Computed values

We ran hybrid DFT (HSE06) on Hf on Al's site next to a vacancy of Al in θ-Al2O3 (C2/m) (charge -1, spin 1/2, on the Al site with 4 O at a mean 1.77 Å and the Al site with 6 O at a mean 1.93 Å, about Cs symmetry, nucleus: Al with 6 O at 1.80 to 2.08 Å, part of the defect, 6.32 Å from the atom with the most spin) (remark: the isotropic part lacks core polarization) and found that its ²⁷Al principal hyperfine constant Aii (smallest in magnitude) is -0.10 MHz, its intermediate-magnitude principal value of the ²⁷Al hyperfine tensor is 0.10 MHz and its largest-magnitude principal value of the ²⁷Al hyperfine tensor is -0.12 MHz.

When zinc at the aluminum position (ZnAl) in w-AlN (charge +1, spin 1, about Cs symmetry, nucleus: Al with 4 N at 1.88 to 1.89 Å, 3.74 Å from the atom with the most spin, mean of 2 alike) is calculated with hybrid DFT (HSE06) (remark: the isotropic part lacks core polarization), the ²⁷Al principal hyperfine constant Aii (smallest in magnitude) is -2.86 MHz, the intermediate-magnitude principal value of the ²⁷Al hyperfine tensor is -5.17 MHz and the largest-magnitude principal value of the ²⁷Al hyperfine tensor is -5.30 MHz.